rhombohedral Co2Se3 in R-3c | LDA | energy of formation -0.4 eV per atom
tetragonal Rb4IrO4 (100) in I4/m, thickness t = 16.3 Å | HSE06 (remark: not the ground state) | electron affinity 1.0 eV
trigonal SrPb2Te3 (11-20) in P-3m1, thickness t = 4.6 Å | sX-LDA (remark: doubtful: it includes the strain energy of another functional's geometry) | surface energy 0.4 J/m²
tetragonal Sr2FeO3F in I4mm, Mg_Fe, 1 out of 4 | PBEsol | computed gap between filled and empty levels 0.000 eV
tetragonal AgCu3Zn4 in P4/mmm, Ga_Cu (site 3 of 3), 1 out of 12 | r2SCAN+D3(BJ)-ATM (remark: doubtful: it includes the strain energy of another functional's geometry) | substitution energy 0.4 eV
NiSbO2 in C2221, (001) surface, 9.8 Å film | HSE06 (remark: doubtful) | computed band gap 0.4 eV
orthorhombic Sc5Co2Au in Fmmm | HISS | density of states within about 0.4 eV of the Fermi level 0.589 states/eV per atom
Sc4Rh2CoZn in R-3m, Cu substituting for Rh, 1 in 8 | PET-OMat-S (machine-learned potential) | substitution energy 1.3 eV